Simulation summary

At the hybrid DFT (HSE06) level, MgAs2Te4 [R-3m] shows a theoretical direct band gap of 0.84 eV.
At the hybrid DFT (HSE06) level, BiDyNdO₄I [#99] (remark: 4f levels left out) shows a theoretical direct band gap of 3.32 eV.